Ba2ZnH6 [P-3m1]
functional: r2SCAN+D4
static dielectric constant ε0: 15.2

Cd2SrWO6 [C2/m]
functional: DFT (PBEsol)
remark: doubtful: two programs disagree under PBEsol
static dielectric constant ε0: 63.2